Calculated properties

## HfF4(100), reaction Hf* + 4 F* + 2 HI(g) → Hf vacancy + HfF2I2(g) + 2 HF(g) at a top Hf atom (originally bonded to 6 F), 1.52 nm² cell
HSE06-D3(BJ)//r2SCAN+rVV10 results
remark: r2SCAN+rVV10 missed its lab check on which materials etch
overall reaction energy per atom removed: 3.67 eV

## amorphous multicomponent oxide with In, Ga and Zn cations in a mole ratio of 2:2:1, O atom (bonded to 1 In, 2 Ga and 1 Zn; to 1 In and 2 Ga without the defect; 3.43 Å from the defect) at interstitial H (charge +1; as a hydroxyl; nearest metals Zn at 2.5 Å, Zn at 2.7 Å, Ga at 2.8 Å, In at 2.8 Å and In at 2.9 Å)
r2SCAN meta-GGA results
remark: not checked against measurements; a learned potential made the glass; without the cell's charged background, about 0.2 eV higher per unit of positive charge; with the core hole its sign may differ
initial-state O 1s binding-energy shift (relative to its element's mean in the defect-free film): 0.23 eV
initial-state O 1s binding-energy shift (relative to the same atom without the defect): 0.15 eV

## single platinum solute atom on a substitutional site 3.6 Å below the (100) surface of copper
r2SCAN+rVV10 on rescaled rev-vdW-DF2 geometries results
remark: the same calculation in rev-vdW-DF2 missed its lab check on pure metals
substitution energy (Pt taken from solid Pt, Cu returned to solid Cu): -0.61 eV
segregation energy (from the like site 5.4 Å deep, negative if this site is favored): 0.01 eV

## amorphous multicomponent oxide with In, Ga and Zn cations in a mole ratio of 1:1:2, O atom (bonded to 4 Zn at 1.89 to 2.40 Å), pristine structure from quench run 2
r2SCAN with semicore states results
remark: such values missed their lab check; a learned potential made the glass
quadrupole coupling C_Q of ¹⁷O: 1.05 MHz

## additional molybdenum atom in the amorphous Ti38B25N37 matrix, starting positions at the largest voids, after relaxation, mean over sites
r2SCAN meta-GGA results
remark: a learned potential made the glass
Bader charge of Mo (at the easiest hop's saddle): 0.75 e
Bader volume of Mo (at the easiest hop's saddle): 15.5 Å³
magnetic moment of Mo (at the easiest hop's saddle): 0.1 μB
distance from Mo to its nearest atom (at the easiest hop's saddle): 2.06 Å

## Mo (110), bare, reaction C7H5O* + H2 → benzaldehyde + H* at a full inhibitor layer of benzaldehyde (bound by benzaldehyde → C7H5O* + ½ H2; 2.0 per nm²), surface cell area 1.54 nm², p = 10 Pa
transition-state theory on optB88-vdW//r2SCAN+rVV10 results
remark: r2SCAN+rVV10 missed its lab check on layers' densities and losses; a barrierless path may exist; the saddle covers only part of the step; the saddle may be that of another motion; the top comes before the co-reactant splits
log10 of the net rate per site in s⁻¹, ignoring competing reactions (150 °C): -22.8
log10 of the net rate per site in s⁻¹, ignoring competing reactions (250 °C): -16.3
log10 of the net rate per site in s⁻¹, ignoring competing reactions (350 °C): -12.3
log10 of the net rate per site in s⁻¹, ignoring competing reactions (450 °C): -9.4

## the gas-phase dissociative ionization e⁻ + Hf(NH2)(NMe2) → Hf(NMe2)⁺ + NH2 + 2 e⁻
PBE0-D3(BJ)//ωB97X-D3(BJ) results
remark: not checked against measurements
thermochemical threshold energy at 0 K: 10.23 eV

## a-SiO2, reaction Si-O + HCl → Si-Cl + H-O of one molecule with one Si-O bond, single site chosen for a low-energy product: bond length 1.63 Å, Si under attack with 4 O neighbors, departing O with 2 Si neighbors and a bond angle of 143°
rev-vdW-DF2 on r2SCAN+rVV10 geometries results
remark: barely checked against measurements; a learned potential made the glass; probably about 0.2 eV too low, to judge by coupled cluster on molecules
transition-state energy (relative to the free gas and the empty glass): 0.91 eV
activation barrier (from the molecule's lowest state beside the bond): 1.34 eV

## monoclinic HfO2 [P21/c], vacancy of Hf next to a vacancy of O, charge -3, spin 1/2, on the O site with 3 Hf at a mean 2.08 Å, about C1 symmetry, nucleus: O with 4 Hf at 2.15 to 2.23 Å, 2.23 Å from the atom with the most spin
DD-PBE0 on HSE06 geometries results
isotropic ¹⁷O hyperfine coupling a: -9.22 MHz
axial ¹⁷O hyperfine coupling b (A∥ = a + 2b): -1.57 MHz
net spin on the atom (in its Voronoi cell): 0.012 electrons

## gas-phase dissociative electron attachment e⁻ + HfEt(NMe2) → Hf(NMe2) + C2H5⁻
r2SCAN-D4//ωB97X-D3(BJ) results
remark: not checked against measurements; the spin-orbit correction may lower a closed shell slightly too much
thermochemical threshold energy at 0 K: 3.13 eV

## amorphous InGaZnO4 of low density (5.53 g/cm³), In atom (with a share of the trapped electrons; neighbours O at 2.12, 2.26, 2.29 and 2.48 Å; nearest metal In at 2.89 Å; 1.85 Å from the defect) at an O vacancy (charge 0; the missing O was bonded to 2 In and 1 Ga; nearest metals In at 1.9 Å, In at 2.0 Å, Ga at 2.9 Å, Zn at 3.9 Å and Zn at 4.0 Å)
LAK on r2SCAN geometries results
remark: such values missed their lab check, which had only other elements; a learned potential made the glass; the sign means little, as η is near 1
quadrupole coupling C_Q of ¹¹⁵In: 311 MHz
field-gradient asymmetry η: 0.96

## Lu-substituted Al0.83Sc0.17N in the rocksalt structure (Lu cation-site fraction 12.5%), cell and ions relaxed to zero stress, single Al34Sc8Lu6N48 SQS cell
r2SCAN+rVV10 results
mean Bader charge of Al: 2.52 e
mean Bader charge of Sc: 1.89 e
mean Bader charge of Lu: 1.94 e
mean Bader charge of N: -2.34 e

## single Pt adatom on the Rh(100) surface
RPBE results
remark: the same calculation in r2SCAN+rVV10 missed its lab check on metal adatoms
adsorption energy from the free atom (negative if bound): -4.664 eV

## C [Fd-3m], substitutional sodium, net charge: +1, number of unpaired electrons: 2
r2SCAN meta-GGA results
remark: rough, as its spin state depends on the k-points
distance from Na to C (the 4 nearest C): 1.92 Å
stretching force constant between Na and C (the 4 nearest C): 16.4 eV/Å²

## atomic O adsorbed on bare Ge(111), with adatoms and rest atoms (2×2), coverage of 0.60 nm⁻²
r2SCAN+rVV10 results
shortest bond from adsorbate O to surface Ge: 1.81 Å

## gaseous Mg(tBu)Cl⁺, doublet, cation of: (tert-butyl)chloromagnesium
ωB97X-D3(BJ) results
Hirshfeld charge on the Mg atom: 0.74 e
Hirshfeld charge on the tert-butyl ligand: 0.54 e
Hirshfeld charge on the Cl atom: -0.29 e
Hirshfeld spin population on the Mg atom: 0.10
Hirshfeld spin population on the tert-butyl ligand: 0.89
Hirshfeld spin population on the Cl atom: 0.01